compound  symmetry  case  functional  result
sulvanite-type Cu3NbS4  -  uniaxial strain ε = +1% along [001]  r²SCAN  energy relative to the unstrained structure 0.508 meV per atom; uniaxial stress σ (positive in tension) 0.959 GPa
In4Ga3AlN8  P3m1  -1.5% biaxial strain in the (11-20) plane  r²SCAN  energy relative to the unstrained structure 6.009 meV per atom; average in-plane stress (tensile positive) -4.559 GPa
monoclinic W2Mo3  C2/m  uniaxial strain ε = -1% along [001]  EAM (force field)  energy relative to the unstrained structure 1.731 meV per atom; uniaxial stress σ (positive in tension) -3.553 GPa
cubic BeY3PS4  P-43m  (001) biaxial strain, ε = -3%  PW91  energy relative to the unstrained structure 13.34 meV per atom; average in-plane stress (tensile positive) -3.199 GPa
CdZn2S3  P3m1  -3% uniaxial strain along [11-20]  Stillinger-Weber (force field)  energy relative to the unstrained structure 5.377 meV per atom; uniaxial stress σ (positive in tension) -2.449 GPa
monoclinic NaAgO2  C2/m  sheared by +1.5% between the [010] and [100] axes  PBEsol  energy relative to the unstrained structure 0.150 meV per atom; σ_shear 0.245 GPa
LiNbO3-type MgSiO3  -  uniaxial strain ε = -1.5% along [0001]  MACE-MPA-0 (machine-learned potential)  energy relative to the unstrained structure 2.084 meV per atom; uniaxial stress σ (positive in tension) -5.213 GPa
alpha-BeSO4  -  uniaxial strain ε = -3% along [110]  MACE-MPA-0 (machine-learned potential)  energy relative to the unstrained structure 1.667 meV per atom; uniaxial stress σ (positive in tension) -1.377 GPa